Simulation summary

Ga2AlP3 [P3m1], neutral Al vacancy (site 2 of 2), simulation box of 36 atoms / DFT-LDA / calculated HOMO-LUMO gap 0.000 eV
AuIn8 [I4/mmm], (100) slab, slab thickness = 14.7 Å / r²SCAN (remark: doubtful: the cells may differ in a second way, such as a distortion that only some of them made, so their differences needn't come from the stated change) / surface formation energy 0.4 J/m2